DFT results

| crystal | case | functional | remark | isotropic ²⁹Si hyperfine coupling a [MHz] | axial ²⁹Si hyperfine coupling b (A∥ = a + 2b) [MHz] |
|---|---|---|---|---|---|
| m-hafnium dioxide | Ti_Hf–Si_Hf pair, charge -1, spin 1/2, about C1 symmetry, nucleus: Si with 4 O at 1.65 to 1.73 Å and 1 Ti at 2.83 Å, part of the defect, 2.83 Å from the atom with the most spin | DD-PBE0 on HSE06 geometries | the isotropic part lacks core polarization | -7.05 | -0.61 |